Simulation summary

formula, theory, remark, valence offset (film less substrate) [eV], conduction offset (film less substrate) [eV]
CaF2(111) grown on RbHoS2(0001), r2SCAN+rVV10 with HSE06 band edges, 4f levels left out, -6.64, -0.307